Simulation summary

Compound	System	Functional	Remark	Distance from Zr to its nearest bonded O neighbour [Å]	Longest Zr–O bond length [Å]
hydroxylated (-111) surface of monoclinic ZrO2 with 4.5 bridging OH groups per nm²	surface Zr atom (bonded to 7 O; 1.5 Å below the adsorbate-free surface's top heavy atom) beside reacted benzotriazole (split into C6H4N3 (on Zr) and H (on O)), at a coverage of 0.75/nm²	r2SCAN+rVV10	other products may be lower	2.06	2.32